hexagonal VO in P63/mmc, hexagonal by r2SCAN → mass density 5.70 g cm⁻³, E_hull (compound itself excluded from the hull) 25 meV per atom; vs experiment: VO (rock-salt, Fm-3m): density = 5.55 g/cm³ (298 K, highly defective lattice with vacancies, pyknometry)
monoclinic RuSi2O6 in C2, monoclinic by r2SCAN → mass density 3.30 g cm⁻³, E_hull (compound itself excluded from the hull) 324 meV per atom, cohesive energy of the solid 5.72 eV per atom
orthorhombic ZrPd4Pt in Cmmm, orthorhombic by r2SCAN → mass density 12.50 g cm⁻³, cohesive energy of the solid 5.30 eV per atom, density of states at the Fermi energy 0.394 per eV per atom
orthorhombic YCo4Al in Cmmm, orthorhombic by r2SCAN → mass density 6.68 g cm⁻³, E_hull (compound itself excluded from the hull) 31 meV per atom, cohesive energy of the solid 4.67 eV per atom, density of states at the Fermi energy 0.52 per eV per atom
cubic Fe3Pd in Fm-3m, cubic by r2SCAN → mass density 8.82 g cm⁻³, E_hull (compound itself excluded from the hull) 84 meV per atom, cohesive energy of the solid 4.51 eV per atom, density of states at the Fermi energy 0.61 per eV per atom
monoclinic BiRuO4 in P21, monoclinic by r2SCAN+rVV10 → mass density 8.32 g cm⁻³, cohesive energy of the solid 4.62 eV per atom
tetragonal Sr2Y2CP2 in I4/mmm, tetragonal by r2SCAN → mass density 4.06 g cm⁻³, E_hull (compound itself excluded from the hull) 53 meV per atom, cohesive energy of the solid 4.82 eV per atom, density of states at the Fermi energy 0.04 per eV per atom
tetragonal Cr2MnGe in I4/mmm, tetragonal by r2SCAN → mass density 6.98 g cm⁻³, E_hull (compound itself excluded from the hull) 30 meV per atom, cohesive energy of the solid 3.57 eV per atom, density of states at the Fermi energy 0.46 per eV per atom
triclinic BaCu3NbO5 in P-1, triclinic by r2SCAN → mass density 5.87 g cm⁻³, E_hull (compound itself excluded from the hull) 32 meV per atom, cohesive energy of the solid 5.39 eV per atom
WC-type TaN, without spin polarization by r2SCAN → mass density 15.03 g cm⁻³, cohesive energy of the solid 7.71 eV per atom, density of states at the Fermi energy 0.027 per eV per atom; vs experiment: TaN (hexagonal, P-62m): cohesive energy = 7.8 eV per atom (atomization enthalpy at 298 K, thermochemical cycle); TaN (phase not stated): density = 14.1 g/cm³ (X-ray density)
Cs2BaMn4P4 in I4/mmm by r2SCAN+rVV10 → mass density 4.74 g cm⁻³, E_hull (compound itself excluded from the hull) 8 meV per atom, cohesive energy of the solid 3.74 eV per atom
L12 TiPt3 in Pm-3m, cubic by r2SCAN → mass density 17.44 g cm⁻³, E_hull (compound itself excluded from the hull) -63 meV per atom, cohesive energy of the solid 6.35 eV per atom, density of states at the Fermi energy 0.25 per eV per atom
trigonal Pd3C2 in P-31m, trigonal by r2SCAN → mass density 8.67 g cm⁻³, E_hull (compound itself excluded from the hull) 68 meV per atom, cohesive energy of the solid 5.44 eV per atom, density of states at the Fermi energy 0.81 per eV per atom
monoclinic Sc5AsP3 in Cm, monoclinic by HSE06 → mass density 3.52 g cm⁻³, E_hull (compound itself excluded from the hull) 49 meV per atom
orthorhombic YInN2 in Pna21, orthorhombic by r2SCAN → mass density 5.76 g cm⁻³, E_hull (compound itself excluded from the hull) 121 meV per atom, cohesive energy of the solid 4.93 eV per atom
YAl3N4 in Pmc21 by r2SCAN → mass density 4.01 g cm⁻³, E_hull (compound itself excluded from the hull) 43 meV per atom, cohesive energy of the solid 5.93 eV per atom